clean Si0.5Ge0.5(100)-p(2×2) with buckled dimers, etch step CHF3(g) → CHF2 (on 1 Ge) + F (on 1 Si) (CHF3 breaking its C-F bond), 1.22 nm² cell
functional: r2SCAN+rVV10
remark: one random arrangement of the alloy
fluorine–carbon separation in the transition state for the bond that breaks: 1.84 Å
lower bound on the magnitude of the TS imaginary frequency: 412 cm-1